{"compound": "cubic diamond (C)", "system": "B–vacancy pair, total spin moment of 1 μB in the 0 charge state and 2 μB in the -1 charge state", "method": "HSE06 hybrid DFT", "ΔQ (0/-1) [amu^½ Å]": 0.52, "peak atomic displacement for the 0/-1 charge-state pair [Å]": 0.11}
{"compound": "O interstitial near the amorphous Al₂O₃/amorphous InGaZnO₄ interface", "system": "0.9 Å from interface 2 in a-Al₂O₃, bonded to 2 O for q = +2 and to 3 Al for q = -2, E_F at the VBM of a-InGaZnO₄, relative to O₂ molecules", "method": "r2SCAN meta-GGA", "remark": "one site in one model; not converged with the cell's size; not checked against measurements", "ΔE_f, charge state 0 [eV]": 0.96}